At the DFT (r2SCAN) level, Au2 Mg1 Nb1 (P4/mmm) shows an unscreened Drude plasma energy of 6.68 eV, a smallest eigenvalue of the unscreened plasma frequency tensor of 5.03 eV, a lowest-energy plasmon of 11.51 eV, a plasmonic figure of merit −ε′/ε″ at 633 nm of 0.34, an αs (opaque sample) of 35 % and a visible light transmission (VLT) through a 10 nm film of 29 %.
According to DFT (r2SCAN), Cl2 F2 K1 Sc1 (P4/mmm) has an in-plane (ab) hole effective mass of 1.8 m_0 and a mh* along c of 2.7 m_0.